Calculated properties

vitreous WO$_3$, reaction W-O + HCl → W-Cl + H-O of one molecule with one W-O bond, site selected as typical, W–O distance 1.93 Å, first shell of 6 O for the attacked W and 2 W for the leaving O, W–O–W = 109° / PBE0-D3(BJ) on r2SCAN+rVV10 geometries (remark: not checked against measurements; a learned potential made the glass; its cells are open ones, with large voids; the search is unsure in glasses with a metal) / energy of the pre-reaction complex relative to the gas-phase molecule and the bare glass -0.47 eV
vitreous CaMgSi$_2$O$_6$, reaction Ca-O + H2 → Ca-H + H-O of one molecule with one Ca-O bond, one representative 2.36 Å Ca–O bond, attacked Ca bonded to 6 O, leaving O bonded to 1 Si, 1 Mg and 1 Ca at 104° and 129° to the bond / rev-vdW-DF2 on r2SCAN+rVV10 geometries (remark: not checked against measurements; a learned potential made the glass; the search is unsure in glasses with a metal) / energy of the pre-reaction complex relative to the gas-phase molecule and the bare glass 0.05 eV
a-Si:H (10% H, H$_{12}$Si$_{108}$ cell), reaction Si-Si + HCl → Si-Cl + H-Si of one molecule with one Si-Si bond, attack on Si with 4 Si neighbours at one 2.33 Å bond chosen for a low-lying transition state, the departing Si having 4 Si neighbours at 89°, 111° and 134° to the bond / r2SCAN on r2SCAN+rVV10 geometries (remark: not checked against measurements; a learned potential made the glass; some cells of the glass have a lower form) / energy of the pre-reaction complex relative to the gas-phase molecule and the bare glass -0.11 eV
vitreous Ta$_3$N$_5$, reaction Ta-N + NH3 → Ta-NH2 + H-N of one molecule with one Ta-N bond, attack at the Ta of one TaN6 unit, on a typical 2.04 Å bond whose leaving N is shared by 4 Ta at 99°, 112° and 127° to it / r2SCAN+rVV10 (remark: not checked against measurements; a learned potential made the glass; other bonds change too; the search is unsure in glasses with a metal) / energy of the pre-reaction complex relative to the gas-phase molecule and the bare glass -0.64 eV
BPSG oxide with atomic ratios B/Si = 3/14 and P/Si = 2/14 (simulation cell Si$_{28}$B$_6$P$_4$O$_{75}$), reaction P=O + H2 → P(H)-OH of one molecule with one P=O bond, d(P=O) = 1.45 Å at one site picked for a low product energy, attacked P coordination 4 O, double-bonded O coordination 1 P / r2SCAN on r2SCAN+rVV10 geometries (remark: not checked against measurements; the glass is a bond-switching model) / energy of the pre-reaction complex relative to the gas-phase molecule and the bare glass 0.44 eV
vitreous SrTiO$_3$, reaction Ti-O + NH3 → Ti-NH2 + H-O of one molecule with one Ti-O bond, one scissile bond (1.77 Å, chosen for a low TS), attacked Ti center bound to 5 O, leaving-group O to 1 Ti and 3 Sr at 91°, 100° and 147° to the scissile bond / PBE0-D3(BJ) on r2SCAN+rVV10 geometries (remark: not checked against measurements; a learned potential made the glass; other bonds change too; the search is unsure in glasses with a metal) / energy of the pre-reaction complex relative to the gas-phase molecule and the bare glass 0.05 eV
B-doped silica glass with B/Si = 4/15 (simulated as Si$_{30}$B$_8$O$_{72}$), reaction B-O + H2 → B-H + H-O of one molecule with one B-O bond, at a representative 1.36 Å B–O bond, attacked B coordinated by 3 O, leaving O by 1 B and 1 Si, B–O–Si angle 125° / rev-vdW-DF2 on r2SCAN+rVV10 geometries (remark: not checked against measurements; the glass is a bond-switching model) / energy of the pre-reaction complex relative to the gas-phase molecule and the bare glass -0.15 eV
amorphous Si$_{40}$O$_{70}$ (SiOₓ, x = 1.75), reaction Si-O + H2 → Si-H + H-O of one molecule with one Si-O bond, at a typical bond of length 1.63 Å, where the Si under attack has 3 O and 1 Si neighbors and the departing O has 2 Si, at 144° to the bond / r2SCAN on r2SCAN+rVV10 geometries (remark: not checked against measurements; the glass is a bond-switching model) / energy of the pre-reaction complex relative to the gas-phase molecule and the bare glass -0.05 eV